Computed values

## C54 TiSi2 (Fddd), -0.8% biaxial strain in the (100) plane
r2SCAN meta-GGA results
maximum first-shell Ti–neighbour separation r_max: 2.751 Å
strain perpendicular to the (100) plane: 0.246 %